1. α-cristobalite SiO2(101) with 4.9 single silanols per nm², reaction O-WCl4* + Si2H6 → O-WHCl3* + SiH2(SiH3)Cl (ligand swap with a co-reactant; following O-H* + WCl5 → O-WCl4* + HCl; the grafted W is bonded to one O and one OH of the surface), 1.63 nm² cell: transition-state theory on r²SCAN+rVV10 (remark: not checked against measurements; the reference surface relaxed to a lower form) log10 of the rate of crossing the barrier in s⁻¹ (from the gas at 1 Torr, per free site, 100 °C) -6.0, log10 of the rate of crossing the barrier in s⁻¹ (from the gas at 1 Torr, per free site, 200 °C) -4.2, log10 of the rate of crossing the barrier in s⁻¹ (from the gas at 1 Torr, per free site, 300 °C) -2.9, log10 of the rate of crossing the barrier in s⁻¹ (from the gas at 1 Torr, per free site, 400 °C) -2.1, log10 of the rate constant of crossing the barrier in s⁻¹ (from the adsorbed state, 100 °C) 0.3, log10 of the rate constant of crossing the barrier in s⁻¹ (from the adsorbed state, 200 °C) 2.9